Calculated properties

With BLYP, we obtain for orthorhombic LiHfNO (space group Pmmn, #59) a formation energy per atom of -2.4 eV/atom.

Calculations on LaAgSn (space group F-43m) with HSE06 (remark: doubtful: it includes the strain energy of another functional's geometry) yield a formation energy per atom of -0.7 eV/atom.

Calculations on Sr2LuWO6 (space group C2/m) with r2SCAN+D3(BJ)-ATM yield a formation energy per atom of -3.1 eV/atom.

Calculations on ScPdSi (space group P-62m) with MACE-MPA-0 (machine-learned potential) yield a formation energy per atom of -1.0 eV/atom.

With PBEsol, we obtain for tetragonal TaMoN (space group P4/nmm, #129) a formation energy per atom of -0.9 eV/atom.

With PBEsol, we obtain for orthorhombic Fr4CuBr3 (space group Cmmm, #65) a formation energy per atom of -1.2 eV/atom.

Calculations on cubic PdCu7 (space group Fm-3m, #225) with AM05 yield a formation energy per atom of 0.0 eV/atom.

With HSE06, we obtain for tetragonal Mg2YAg3 (space group P4/mmm, #123) a formation energy per atom of -0.3 eV/atom.